Simulation summary

[HSE06] rock-salt PbSe [Fm-3m], Pᵢ (remark: this charge state isn't settled): shortest P–Se bond length, q = +3 = 2.23 angstrom, shortest P–Se bond length, q = -1 = 2.21 angstrom